DFT results

an O vacancy with added 2 F near the interface of amorphous SiO2 on amorphous InGaZnO4, 0.3 Å into the amorphous SiO2 from interface 1 by HISS (remark: one site in one model; its depth differs with its charge; the same calculation in HSE06 missed its lab check) -> transition level above valence band of amorphous InGaZnO4 (+1/0) 1.20 eV
N_O-H complex near the a-Al2O3/a-InGaZnO4 interface, within non-crystalline InGaZnO4, 0.2 Å from interface no. 1 by DFT-r2SCAN (remark: one site in one model; a metastable level in HSE06; the glass itself may hold the carrier; the passivant doesn't stay bonded at the defect; includes a wider rearrangement of the stack; its depth differs with its charge; the same calculation in HSE06 missed its lab check) -> transition level above valence band of amorphous InGaZnO4 (+4/+3) 1.43 eV